Calculated properties

## electron-impact dissociative attachment of Si(GeH3)F3 gas forming Si(GeH3)F2 and F⁻
ωB97M-V//ωB97X-D3(BJ) results
remark: not checked against measurements
minimum energy thermochemically required for the reaction at 0 K: 3.47 eV